Calculated properties

formula, space group, system, functional, surface energy [J/m2]
ZrN, P63/mmc, "(10-10) surface, 8.3 Å film", PET-MAD-S 1.6 (machine-learned potential), 2.26